compound	space group	functional	result
HfO5SiSr	C2/c, monoclinic	r2SCAN	nearest-neighbour bond length d(Si–O) 1.64 Å; nearest-neighbour bond length d(Hf–O) 1.99 Å; nearest-neighbour bond length d(Sr–O) 2.35 Å
O6SnTeZn	P321, trigonal	r2SCAN	formation energy relative to the convex hull 0.0 meV per atom; energy of cohesion 4.15 eV/atom; calculated density 6.51 g/cm3; formation energy with SOC -1.466 eV/atom
F8NaScSn2	P-1, triclinic	r2SCAN+rVV10 shifted to the HSE06 gap	refractive index n (λ → ∞) 1.64; electronic dielectric constant 2.68; index of refraction at 589 nm 1.67; Δn (long-wavelength limit) 0.050; double refraction for 589 nm light 0.057; Abbe number (νd) 31
Ba2IrRh	Amm2, orthorhombic	r2SCAN	ħω_p (intraband, unscreened) 2.88 eV; minimum unscreened plasma energy over polarizations 2.04 eV; energy of the lowest-lying plasmon 9.07 eV; solar absorptance of an opaque sample 56 %; luminous transmittance T_lum for a 10 nm thin film 28 %; hyperbolic bandwidth 0.00 eV
Sr2TaO4	I4/mmm	r2SCAN	Ta spin moment magnitude (with SOC) 0.19 Bohr magnetons
CrF4Sr	I4/mcm, tetragonal	HSE06	computed energy gap 4.3 eV
Hf3PtRu2	P4/mmm, tetragonal	r2SCAN	hyperbolic bandwidth 0.00 eV; mean imaginary part of the interband dielectric function from 800 to 2500 nm 29
Rh5Cu2SiB2	P4/mbm	r2SCAN	ρλ along the worst axis 29.8 ×10⁻¹⁶ Ω m²
NaSbSe2	C2/c, monoclinic	r2SCAN+rVV10	mh* (2° from a) 0.19 m_e; b-axis hole mass mh,b 0.26 m_e; mh at 2° to the (001) plane normal 0.81 m_e
Hf5Sb3	Pnma	r2SCAN	density of states at the Fermi energy including spin-orbit interaction 0.63 per eV per atom
BaCaMgSbAs	Cmc21	r2SCAN+rVV10 shifted to the HSE06 gap	index of refraction along a at a wavelength of 589 nm 3.73; refractive index nb at 589 nm 3.83; refractive index nc at 589 nm 3.46
tetracalcium phosphate (Ca4O9P2)	-	r2SCAN	hole eff. mass (a direction) 9.6 m_e
AsNiPd	P-62m, hexagonal	r2SCAN	mean Bader atomic volume of nickel 11.0 Å^3; mean Bader atomic volume of palladium 15.5 Å^3; mean Bader atomic volume of arsenic 14.9 Å^3
Cs2F5KOV	I4mm, tetragonal	r2SCAN+U	n-type DOS effective mass 7.0 m_e; effective density of states at the conduction band edge at 300 K 4.6e+20 per cm³; splitting between the lowest CB and the next like-spin CB 0.00 eV; separation between the spin-up and spin-down conduction band minima 0.78 eV; hole eff. mass 47 m_e; hole density-of-states effective mass 19 m_e
KLiSn	I4/mmm	r2SCAN	computed energy gap 0.0 eV
PuNi4	C2/m	r2SCAN	plasma energy ħω_p 2.43 eV; vF,rms 1.77 ×10⁵ m/s; λ × ρ0 20.0 ×10⁻¹⁶ Ω m²; ħω_p,min 2.08 eV; maximum plasma frequency 2.75 eV; ρλ product along the best axis 16.1 ×10⁻¹⁶ Ω m²
Br8Mn3Sn	R-3m, rhombohedral	r2SCAN+U+rVV10 shifted to the HSE06 gap	n(E ⊥ c) at 589 nm 2.16; refractive index nc at 589 nm 2.07
SrCu2SnSe4	I222	r2SCAN+rVV10	Cu 3d electron count per atom (filled states) 9.8; VBM-referenced center of mass of the occupied Cu 3d partial DOS -2.33 eV; Sn 5s electron count per atom (filled states) 1.3; VBM-referenced center of mass of the occupied Sn 5s partial DOS -9.28 eV; Sn 5p electron count per atom (filled states) 2.1; Se 4p electron count per atom (filled states) 4.8
BGeNb3	Cmcm, orthorhombic	r2SCAN	density of electronic states at εF 0.31 per eV per atom
In3La2Y2	Cmmm, orthorhombic	r2SCAN	plasma energy ħω_p 2.65 eV; vF,rms 3.58 ×10⁵ m/s; λ × ρ0 30.8 ×10⁻¹⁶ Ω m²; ħω_p,min 1.31 eV; maximum plasma frequency 3.23 eV; ρλ product along the best axis 20.8 ×10⁻¹⁶ Ω m²
Cl6Cu9O14Se4	P1, triclinic	r2SCAN+U	Weiss constant θ -33 K
AlCa2Cu2	C2/c, monoclinic	r2SCAN	density of electronic states at εF 0.63 per eV per atom
Tl4PuS4	C2/m	r2SCAN+rVV10	mean net atomic charge of Tl from Bader analysis 0.54 e; mean net atomic charge of Pu from Bader analysis 1.94 e; mean net atomic charge of S from Bader analysis -1.03 e
AgCY3	Pnma, orthorhombic	r2SCAN	ρλ along the worst axis 46.8 ×10⁻¹⁶ Ω m²; spin polarization of the current 1 %